Calculations on a Ga atom (bonded to 4 O; 3.50 Å from the defect) at an O vacancy (charge 0; the missing O was bonded to 2 In and 1 Ga; nearest metals In at 1.7 Å, In at 1.8 Å, Ga at 2.4 Å, Ga at 3.5 Å and In at 3.7 Å) in a-InGaZnO₄ (cooling rate 270 K/ps) with LAK on r²SCAN geometries (remark: such values missed their lab check; a learned potential made the glass; includes a lasting rearrangement of the glass) yield a quadrupole coupling C_Q of ⁷¹Ga of 23.4 MHz.
Calculations on an O atom (bonded to 2 In and 1 Ga at 1.80 to 2.15 Å) in In-Ga-O in the amorphous phase (In:Ga at. ratio 1:2) (defect-free, melt-quenched sample 1) with r2SCAN (remark: such values missed their lab check; a learned potential made the glass) yield a quadrupole coupling C_Q of ¹⁷O of 4.61 MHz and a field-gradient asymmetry η of 0.82.
With rev-vdW-DF2, we obtain for adsorbed Hf atom (Hf_ad) on free-standing monolayer 1T-HfSe₂ (remark: a further charge may be stable) a most stable charge with Fermi level in mid gap of 0.00 e.
Calculations on an inhibitor layer of (dimethylamino)trimethylsilane (bound by SiMe3(NMe2) → SiC5H14N* + ½ H2) on bare copper(111) (0.7 molecules per nm² in a 1.48 nm² surface cell) with r²SCAN+rVV10 (remark: this layer may not form) yield a fraction of the surface covered by the molecules' van der Waals spheres of 0.28, a diameter of the widest opening of 7.3 Å and a mean height of the molecules' top atoms above the surface of 5.9 Å.
With HSE06 on r²SCAN+rVV10 geometries, we obtain for polar orthorhombic (Pca21) ZrO2 with Si on 3.12% of the cation sites and uncompensated vacancies on 1.56% of the O sites (stress-free, one quasi-random Zr31SiO63 cell, uniform polarization reversal through the tetragonal structure) (remark: not checked against measurements) a switching barrier of 19.2 meV per formula unit.
With RPBE//rev-vdW-DF2, we obtain for the reaction HCOOH* + F* → HCOO* + HF* on Mo(110) precovered with 10.7 F per nm² (1.12 nm² cell) (remark: the layer rearranges into a higher form than its reference, and a lower one may exist; the layer has a lower arrangement that the search missed) an activation barrier from the separately adsorbed reactants of 0.68 eV.
Calculations on α-AlF3 (R-3c) with RPBE//rev-vdW-DF2 (remark: not checked against measurements) yield a harmonic enthalpy of formation at 298 K (from solid Al and F2 gas at 1 bar) of -3.351 eV/atom.
With transition-state theory on rev-vdW-DF2//r²SCAN+rVV10 (no better than guessing on published processes), we obtain for the initial uptake of dichlorobis(cyclopentadienyl)hafnium after the inhibitor aniline (100 Pa; a layer with a one-molecule gap in each cell wherever it stays) on bare Cu(111) vs. a-SiO₂ (4.1 OH/nm²) (gas-phase precursor at a pressure of 10 Pa) (remark: this method missed its lab check on sticking probabilities; first steps on ideal surfaces, not a film's selectivity; one patch of a glass that a learned potential made; the limits are for a further step that takes 1 s or no time; the reference surface relaxed to a lower form; the slab has a lower form; this approach missed its lab check on selectivity; uptake on Cu(111) is rough; uptake on SiO2 may be too low) a lower limit of log10 of the uptake rate on Cu(111) over that on SiO2 (150 °C) of -6.3, a lower limit of log10 of the uptake rate on Cu(111) over that on SiO2 (250 °C) of -6.2, a lower limit of log10 of the uptake rate on Cu(111) over that on SiO2 (350 °C) of -4.9, a upper limit of log10 of the uptake rate on Cu(111) over that on SiO2 (150 °C) of 0.6, a upper limit of log10 of the uptake rate on Cu(111) over that on SiO2 (250 °C) of 0.8 and a upper limit of log10 of the uptake rate on Cu(111) over that on SiO2 (350 °C) of 1.0.
With r²SCAN + T-matrix and Boltzmann transport, we obtain for H replacing P (H_P) in cubic aluminium phosphide (uncharged, H shifted off its lattice site, akin to an interstitial next to a vacancy, 1E20 defects per cm³, temperature 300 K, relaxation-time approx.) (remark: this method missed its lab check) a phonon frequency (below which 50% of the heat is carried) of 2.4 THz and a phonon mean free path (below which 50% of the heat is carried) of 75 nm.
Calculations on gaseous SbO2Br (name: bromodioxoantimony) with CCSD(T)//ωB97X-D3(BJ) (remark: not checked against measurements) yield a vertical ionization energy of 11.27 eV, an adiabatic ionization energy of 10.77 eV, a vertical electron affinity of 1.91 eV, an adiabatic electron affinity of 3.29 eV and an anion vertical detachment energy of 4.24 eV.
With r2SCAN, we obtain for an O atom (bonded to 2 Ga and 1 Zn; 3.06 Å from the defect) at an O vacancy holding one H (charge -1; as H on metal; the missing O was bonded to 1 In, 2 Ga and 1 Zn; nearest metals Zn at 1.5 Å, Ga at 1.8 Å, Ga at 2.1 Å, Zn at 2.6 Å and In at 3.6 Å) in amorphous 2:3:1 indium-gallium-zinc oxide (remark: not checked against measurements; a learned potential made the glass; metals trap two of the electrons, and in HSE06 such forms are almost never as stable as charge +1; without the cell's charged background, about 0.2 eV higher per unit of positive charge; with the core hole its sign may differ) an initial-state O 1s binding-energy shift (relative to its element's mean in the defect-free film) of -0.33 eV and an initial-state O 1s binding-energy shift (relative to the same atom without the defect) of 0.09 eV.
Calculations on the fourth transition state in the aqueous cleavage of the Ge-O bond of Ge(OH)2F-OSiH3 (a cluster model of SiGe's oxide) by HF with H3O⁺ (3 further explicit waters, etchant at 1 mol/L, its parts already together, associative path; at this point: 2 H transfers) with B3LYP-D4/C-PCM yield a Ge-O distance (bond to the leaving group) of 1.903 Å and a magnitude of the imaginary frequency of 533 cm-1.
With rev-vdW-DF2, we obtain for CC(CF₃)O* on Ir(111) a shortest bond from adsorbate C to surface Ir of 1.98 Å, a shortest bond from adsorbate O to surface Ir of 2.10 Å, a longest C-C bond length within the adsorbate of 1.53 Å, a C-O bond length within the adsorbate of 1.34 Å and a C-F bond length within the adsorbate of 1.35 Å.
Calculations on the gas-phase dissociative ionization e⁻ + SiCl(OEt) → SiCl⁺ + OEt + 2 e⁻ with ωB97M-V//ωB97X-D3(BJ) (remark: not checked against measurements; a structure keeps a stray imaginary mode) yield a thermochemical threshold energy at 0 K of 11.94 eV.
Calculations on Al(hfac)(CH3)2 adsorbed on Rh(211) (hfac: hexafluoroacetylacetonate) with rev-vdW-DF2 (remark: some starts fell apart, so it may be short-lived) yield a shortest bond from adsorbate Al to surface Rh of 2.52 Å, a shortest bond from adsorbate C to surface Rh of 2.14 Å, a shortest bond from adsorbate O to surface Rh of 2.12 Å, a longest Al-C bond length within the adsorbate of 2.34 Å, a longest O-C bond length within the adsorbate of 1.41 Å and a longest C-C bond length within the adsorbate of 1.53 Å.
With PBEsol, we obtain for antisite disorder in CuAl2 (I4/mcm) (long-range order parameter -0.01, where 1 is ordered and 0 random) (remark: the lattice partly rebuilt itself on relaxing; a cell changed shape, which a film might not allow) a shortest distance from Cu to the nearest Cu of 2.41 Å, a shortest distance from Cu to the nearest Al of 2.36 Å and a shortest distance from Al to the nearest Al of 2.55 Å.
Calculations on SiH₂Cl* on W(110) with optB88-vdW//rev-vdW-DF2 (remark: the same calculation in rev-vdW-DF2 missed its lab check; some starts fell apart, so it may be short-lived) yield a formation energy (against SiH4(g), HCl(g) and H2(g)) of -3.00 eV.
With rev-vdW-DF2, we obtain for the reaction Si2H6* + Br* → SiH3SiH2* + HBr* on Si-terminated TiSi(210) (axes b < c < a) (remark: not checked against measurements; an adsorbate has partly split) a reaction energy (each species adsorbed separately) of 0.96 eV.
With r2SCAN, we obtain for Ti at the (11-22)[1-100] symmetric tilt grain boundary in hcp Ru (substituting on the most compressed Ru site, one solute atom per 0.95 nm²) (remark: this method missed its lab check) a segregation energy from a substitutional site in bulk Ru (negative if bound) of -0.06 eV.
With ωB97M-V/SMD//B3LYP-D4 with 12 explicit outer waters, we obtain for aqueous-phase [Ru(HO₂)₂(OH)₂(H₂O)₂] (octahedral, triplet, ligand bound by 2 O, protonated at O ×2; ligand, in any protonation state: peroxide) a total intrinsic atomic orbital charge on the outer waters of 0.14 e.
With HSE06 ΔSCF on r²SCAN+rVV10 geometries, we obtain for a C atom (bonded to H, 2 C and La; one of 12 alike) of intact adsorbed La(iPrCp)3 on low-cristobalite SiO₂ (101) facet terminated by single silanols at 4.9/nm² (surface concentration Γ = 0.61 nm⁻²) (remark: not checked against measurements; less sure, as electrons probably drifted into a level that the hole pulls down) a core-level C 1s binding-energy shift (relative to C bonded to H, 2 C and La in gaseous La(iPrCp)3, 1.41, 1.42 and 2.85 Å from its heavy neighbours) of -0.47 eV.
With r²SCAN+rVV10//rev-vdW-DF2, we obtain for the reaction CHC* → CH* + C* on Si-terminated NbSi2(10-12) (remark: not checked against measurements) a reaction energy (each species adsorbed separately) of 0.43 eV.
With HSE06, we obtain for interstitial Zr (Zrᵢ) in silicon (charge +1, spin 3/2, about Td symmetry, nucleus: Si with 4 Si at 2.32 to 2.35 Å, 4.84 Å from the atom with the most spin, mean of 4 alike) (remark: the isotropic part lacks core polarization) an isotropic ²⁹Si hyperfine coupling a of -9.09 MHz and an axial ²⁹Si hyperfine coupling b (A∥ = a + 2b) of -0.39 MHz.
Calculations on the reaction [C2F3O2]* + Ru(EtCp)2 → EtCp* + [C2F3O2]Ru(EtCp) (Ru(EtCp)2 = bis(ethylcyclopentadienyl)ruthenium) at a full inhibitor layer of CF3COOH (bound by CF3COOH + NH2* → C2O2F3* + NH3; 3.4 per nm²), less one molecule per cell, on a-Si₃N₄ with 4.3 NH₂/nm² and 4.3 NH/nm² (in-plane cell area 1.16 nm²) with HSE06-D3(BJ)//r²SCAN+rVV10 (remark: not checked against measurements; from a constrained structure, not a true saddle; its edge-sharing tetrahedra may be unusually reactive; one patch of a glass that a learned potential made; the slab has a lower form) yield a transition-state energy (relative to the separated reactants) of 4.54 eV and an activation barrier (from the adsorbed state) of 5.35 eV.
With B2GP-PLYP-D3(BJ)//ωB97X-D3(BJ), we obtain for gaseous IrMeF3⁺ (singlet, cation of: trifluoro(methyl)iridium) an electronic energy of the triplet relative to the singlet of 0.25 eV.
Calculations on an isolated neutral Ag–Hf atom pair (lowest-energy electronic solution found, vs. two non-interacting atoms) with scalar-relativistic Hartree-Fock (remark: not checked against measurements; lacks spin-orbit coupling, which matters here) yield an interaction energy (1.1 Å apart) of 151.4 eV, an interaction energy (1.2 Å apart) of 97.12 eV, an interaction energy (1.3 Å apart) of 63.12 eV, an interaction energy (1.4 Å apart) of 41.56 eV, an interaction energy (1.5 Å apart) of 27.67 eV and an interaction energy (1.6 Å apart) of 18.64 eV.
Calculations on Ti(NH₂)Cl₂(a) → Ti(NH₂)Cl(a) + Cl(a) on TiN(100)-N/Ti with rev-vdW-DF2 (remark: this method puts whole depositions too far uphill) yield a reaction energy (each species adsorbed separately) of 0.69 eV.
Calculations on a Ga atom (neighbours O at 1.82, 1.84, 1.86 and 1.97 Å; nearest metal Ga at 3.08 Å; 4.47 Å from the defect) at an O vacancy holding one H (charge 0; as H on metal; the missing O was bonded to 3 Ga; nearest metals Ga at 1.8 Å, Ga at 2.0 Å, Ga at 2.1 Å, Ga at 3.2 Å and Ga at 3.4 Å) in amorphous Ga-Zn oxide (Ga:Zn = 5:1) with HSE06 on r²SCAN geometries (remark: a learned potential made the glass; it may ionize in a larger cell; this form is never the stable one in HSE06) yield a net s spin on the atom (in its PAW sphere) of 0.010 electrons, a net p spin on the atom (in its PAW sphere) of 0.005 electrons and a net d spin on the atom (in its PAW sphere) of 0.000 electrons.
With HSE06-D3(BJ) on r²SCAN+rVV10 geometries, we obtain for 7-layer MoSe₂ with AbA BcB CaC AbA BcB CaC AbA stacking (site letters run upward through the stack, cations lowercase and anions uppercase) (remark: not checked against measurements) an electrostatic potential step (vacuum above minus below) of -288.5 mV and an out-of-plane 2D polarization (positive upward) of -2.554 pC/m.
Calculations on W replacing Pb (W_Pb) in tetragonal lead titanium oxide with r²SCAN with HSE06 band edges yield a zero phonon line (hole capture at charge +2) of 2.00 eV, a relaxation energy (hole capture at charge +2) of 1.10 eV, a mean phonon energy (hole capture at charge +2) of 56 meV, a classical barrier to nonradiative capture (hole capture at charge +2) of 0.19 eV and an emission width at 300 K (hole capture at charge +2) of 0.66 eV.
With r²SCAN+rVV10, we obtain for HCl/anatase-TiO₂(101) (coverage 0.9 nm⁻², clean starting surface) (1.16 nm² slab cell) a mean Bader charge (added Cl bonded to 1 Ti) of -0.61 e and a mean Cl-Ti bond length (added Cl bonded to 1 Ti) of 2.304 Å.
Calculations on the reaction Ni* + BBr3(g) → [1 B in Ni's place, with 1 Br adsorbed]* + NiBr2(g) at a top Ni atom (originally bonded to 5 O) on bare (100) facet of NiO (1.38 nm² slab cell) with ωB97M-V//r²SCAN+rVV10 (remark: not checked against measurements) yield a reaction energy of the conversion of -0.55 eV.